| Compound | Space group | Case | measured | Functional | Remark | Result |
|---|---|---|---|---|---|---|
| GaN/In0.25Al0.75N on GaN(0001) | - | - | - | HSE06 + SOC | - | calculated Eg(GaN) 3.22 eV |
| W₃Sn–a-Al₂O₃ interface | - | - | - | r²SCAN with HSE06 band edges | a learned potential made the glass; doubtful | Schottky barrier to the valence band 3.92 eV |
| Hf₂N₂S(0001)/InN(0001)B interface, fit 2 | - | - | - | r²SCAN+rVV10 | - | work of separation per unit area 2.32 J m⁻²; shortest interatomic distance across the interface 2.19 Å; interface dipole Δ 0.0936 eV |
| Mg₄Ta₂O₉(0001)/TeO₃(101̄1) interface | - | - | - | r²SCAN+rVV10 | - | work of separation per unit area 1.26 J m⁻²; shortest interatomic distance across the interface 1.96 Å; interface dipole Δ -3.76 eV |
| hexagonal GaN(101̄0)/ZnPtF₆(011̄2) interface | - | - | - | r²SCAN+rVV10 | - | work of separation per unit area 0.861 J m⁻²; shortest interatomic distance across the interface 1.94 Å; interface dipole Δ -2.00 eV |
| Al₀.₃₁₂₅Ga₀.₆₈₇₅As₀.₇₅P₀.₂₅/Ga₀.₇₅In₀.₂₅As heterojunction, coherently strained to (001)-oriented GaAs | - | - | - | HSE06 + SOC | - | conduction band offset ΔEc (positive if lower in Al₀.₃₁₂₅Ga₀.₆₈₇₅As₀.₇₅P₀.₂₅) -0.568 eV; valence band offset ΔEv (positive if lower in Ga0.75In0.25As) -0.362 eV; calculated Eg(Al₀.₃₁₂₅Ga₀.₆₈₇₅As₀.₇₅P₀.₂₅) 1.88 eV; calculated Eg(In₀.₂₅Ga₀.₇₅As) 0.950 eV |
| ZnMg₂S₃ | Cmc2₁, no. 36 | - | - | r²SCAN+rVV10 | - | E_f -1.41 eV/atom |
| Im-3m Na(100) on Fm-3m MgO(100) | - | - | - | r²SCAN+rVV10 | this method failed a lab check: work of separation | work of separation per unit area 0.342 J m⁻² |
| WSi₂(110)/ThO₂(111) interface | - | - | - | r²SCAN+rVV10 | - | shortest interatomic distance across the interface 1.74 Å; interface dipole Δ 1.08 eV |
| V contact on Si(110) | - | - | - | DFT (r2SCAN) | - | interfacial energy per unit area (γ_int) -0.0244 J m⁻² |
| ZrSSe on PtSeTe | - | - | - | r²SCAN+rVV10 with HSE06 band edges | unreliable, as it has next to no gap | conduction band offset ΔEc (positive if lower in PtSeTe) -0.967 eV |
| PtTeSe/MoTeS heterobilayer | - | - | - | HSE06 with r²SCAN's spin-orbit shift | - | calculated Eg(MoTeS) 1.49 eV; calculated Eg(PtTeSe) 1.13 eV |
| NdPdBi(110)/trigonal SiO₂(011̄1) interface | - | - | - | r²SCAN+rVV10 | - | work of separation per unit area 1.24 J m⁻²; shortest interatomic distance across the interface 2.22 Å; interface dipole Δ -0.869 eV |
| Bi₂Te₃(0001) deposited on InS(010) | - | - | - | r²SCAN+rVV10 with HSE06 band edges | - | valence band offset ΔEv (positive if lower in InS) 0.880 eV; conduction band offset ΔEc (positive if lower in InS) -0.746 eV |
| Bi₁₂SiO₂₀(100)/TaON(100) interface | - | - | - | r²SCAN+rVV10 | - | work of separation per unit area 1.04 J m⁻²; shortest interatomic distance across the interface 1.91 Å; interface dipole Δ -2.41 eV |
| Al(110)/Rb₂S(110) interface, fit 3 | - | - | - | r²SCAN+rVV10 | - | shortest interatomic distance across the interface 2.22 Å; interface dipole Δ 2.65 eV |
| PdSr₂O₃ | Immm, no. 71 | - | density 6.06 g/cm³ (X-ray density, X-ray powder diffraction) | DFT (r2SCAN) | - | volumetric mass density 6.05 g cm⁻³; energy relative to competing phases -39 meV atom⁻¹; cohesion energy 4.97 eV/atom |
| CdF₂(111) deposited on MoSe₂(0001) | - | - | - | r²SCAN+rVV10 with HSE06 band edges | - | valence band offset ΔEv (positive if lower in MoSe₂) -3.76 eV; conduction band offset ΔEc (positive if lower in MoSe₂) 0.0619 eV |
| SrGeO₃/SrTiO₃ heterojunction, coherently strained to (001)-oriented SrTi₀.₅Ge₀.₅O₃ | - | - | - | a dielectric-dependent hybrid + SOC | this method failed a lab check: barrier for electrons | conduction band offset ΔEc (positive if lower in SrGeO₃) 1.33 eV |
| PtCoO₂(011̄2)/PdCoO₂(011̄2) interface, fit 2 | - | - | - | r²SCAN+rVV10 | - | work of separation per unit area 1.74 J m⁻²; shortest interatomic distance across the interface 1.94 Å; contact potential difference 0.0519 eV |
| Amm2 BaTiO3(010) on Pm-3m CsCl(110) | - | - | - | r²SCAN+rVV10 with HSE06 band edges | - | valence band offset ΔEv (positive if lower in CsCl) 0.941 eV; conduction band offset ΔEc (positive if lower in CsCl) -2.13 eV |
| Ir(110) contact on CdCl₂(0001) | - | - | - | r²SCAN+rVV10 with HSE06 band edges | this method failed a lab check: a barrier's change between two metals on one substrate | Schottky barrier to the conduction band 0.335 eV; Schottky barrier to the valence band 4.53 eV |
| cubic perovskite BaMoO3 | Pm-3m | (110) surface | - | DFT (r2SCAN) | - | work function φ 3.72 eV |
| AlTi₄C₃ | P6₃/mmc, no. 194 | temperature: 1600 | - | PET-MAD | - | maximum minus minimum axial CTE (300–1600 K, uMLIP MD) 2.7 ppm/°C |